Calculated properties

| compound | symmetry | theory | near-Fermi-level density of states (DOS, window half-width ≈ 0.2 eV) [states/eV per atom] |
|---|---|---|---|
| CaAu2Ge2 | I4/mmm | DFT (LDA) | 0.295 |
| CaCu₄In | F4̄3m | LDA (VWN) | 0.473 |